First-principles data

We ran B3LYP-D4/C-PCM with no outer waters on the aqueous [Ru(C₆H₅O₇)(H₂O)₃] complex (octahedral, doublet, ligand bound by 1 alcohol O and 2 carboxyl O, protonated at carboxyl O; ligand, in any protonation state: citrate) and found that its bond length from Ru to the ligand's alcohol O is 1.909 Å, its bond distance from ruthenium to the nearest carboxyl oxygen of the ligand is 2.020 Å, its longest bond distance between Ru and a carboxyl O of the ligand is 2.032 Å, its shortest Ru–O_w bond distance is 2.117 Å and its d_max(Ru–OH2) is 2.137 Å.